{"formula": "GaInO₃", "sg": "R3c", "experimental value": "GaInO3 (β-Ga2O3 type, C2/m): band gap = 3.3 eV (approximate)", "xc": "TASK", "computed smallest direct gap [eV]": 3.337}
{"formula": "Ga₄Br₇", "sg": "R-3m", "xc": "SCAN", "computed smallest direct gap [eV]": 2.416}